Simulation summary

Crystal  System  Functional  Remark  E_B(C 1s) (adsorbate-free surface E_vac = 0, calibrated to one experimental line) [eV]
OH-terminated α-cristobalite SiO₂(101) bearing 4.9 single Si–OH groups per square nanometer  C atom (in C9H17N2O3Ti; bonded to H and 2 C; C-C 1.34 to 1.49 Å) of the adsorbed product of the step O-Ti(C5H5)(NMe2)2* + O3 → O-Ti(NMe2)2(C5H5O3)* (earlier: TiCp(NMe2)3 binds at O-H and loses NMe2 as HNMe2), coverage 0.61 per nm²  r²SCAN ΔSCF on r²SCAN+rVV10 geometries  its lab check passed, but had no case like this; the product may have lower forms  289.65
amorphous HfO₂ bearing 6.7 fluorine atoms per square nanometer  C atom (bonded to 3 H and In; C-In 2.19 Å) of intact adsorbed InMe3, coverage 0.84 per nm²  PBEsol ΔSCF on r²SCAN+rVV10 geometries  its lab check passed, but had no case like this; one small patch, and a learned potential made the glass; the surface is metastable, as it has a lower form  289.22